DFT results

According to r2SCAN, monoclinic MgZn₄HgO₆ [C2] has an atomic volume of 10.5 Å^3/atom.
According to r2SCAN-L, trigonal Zr₂Ru [P3̄m1] has an atomic volume of 19.0 Å^3/atom.
According to r2SCAN+SOC, LaMoN3 [Pmc21] (+1.6% uniaxial strain along [010]) has an atomic volume of 13.6 Å^3/atom.
According to HSE06, orthorhombic Al₂BAs₃ [Imm2] (+0.5% isotropic strain within the (100) plane) has an atomic volume of 19.6 Å^3/atom.
According to PBEsol, orthorhombic Ga₄NP₂Bi [Pmm2] has an atomic volume of 20.0 Å^3/atom.
At the LDA level, monoclinic Sr₂CaPd₃Si₆ [C2/m] shows an atomic volume of 19.3 Å^3/atom.
At the PET-OMat-S (machine-learned potential) level, orthorhombic Ti₂ZrMoC₄ [Pmmm] shows an atomic volume of 10.9 Å^3/atom.
At the PBEsol level, monoclinic strontium superoxide (SrO₄) [C2/c] shows an atomic volume of 12.1 Å^3/atom.
At the PBEsol level, trigonal CaBe₅P₄ [P3̄m1] shows an atomic volume of 13.8 Å^3/atom.
According to MACE-MPA-0 (machine-learned potential), SnSi4O9 [C2] has an atomic volume of 11.5 Å^3/atom.
According to revTPSS, Mg2SeTe [I-42d] (at 3 GPa) has an atomic volume of 28.2 Å^3/atom.
According to SevenNet-l3i5 (machine-learned potential), half-Heusler TiPtGe [F4̄3m] (external pressure of 5 GPa) has an atomic volume of 17.3 Å^3/atom.